DFT results

Compound & Space group & Method & Result \\
\hline
orthorhombic BiMoO$_4$ & Pna2$_1$ & HSE06 & theoretical minimum vertical gap between the valence and conduction bands 0.57 eV \\
Na2BeSnS4 & I-4 & HSE06 & theoretical minimum vertical gap between the valence and conduction bands 3.53 eV; ρ$_{calc}$ 2.77 g/cm^3; signed distance to the hull of all other phases (positive above) 22 meV/atom \\
monoclinic Cu$_2$GeS$_2$Te$_2$Zn & C2 & HSE06 & theoretical minimum vertical gap between the valence and conduction bands 1.07 eV \\
LuZn3N3 & P63/mmc & HSE06 & theoretical minimum vertical gap between the valence and conduction bands 1.68 eV \\
cubic CdMg$_3$Se$_4$ & P$\bar{4}$3m & HSE06 & theoretical minimum vertical gap between the valence and conduction bands 2.99 eV \\
tetragonal As$_2$MgSn & P$\bar{4}$m2 & HSE06 & theoretical minimum vertical gap between the valence and conduction bands 0.69 eV; bandgap calculated with spin–orbit coupling (SOC) 0.58 eV \\
SrGeSe2 & Pmc21 & HSE06 & theoretical minimum vertical gap between the valence and conduction bands 1.23 eV \\
monoclinic GeO$_5$Sn$_3$ & P2$_1$ & HSE06 & theoretical minimum vertical gap between the valence and conduction bands 2.64 eV; bandgap calculated with spin–orbit coupling (SOC) 2.30 eV \\
rhombohedral Ba$_3$O$_9$W$_2$ & R$\bar{3}$c & HSE06 & theoretical minimum vertical gap between the valence and conduction bands 5.07 eV \\
tetragonal Cd$_2$Cs$_3$F$_7$ & I4/mmm & HSE06 & theoretical minimum vertical gap between the valence and conduction bands 6.66 eV \\
triclinic I$_3$TeTl & P1 & HSE06 & theoretical minimum vertical gap between the valence and conduction bands 2.16 eV \\
orthorhombic Al$_2$InN$_3$ & Cmc2$_1$ & HSE06 & theoretical minimum vertical gap between the valence and conduction bands 3.55 eV; ρ$_{calc}$ 4.94 g/cm^3; signed distance to the hull of all other phases (positive above) 34 meV/atom \\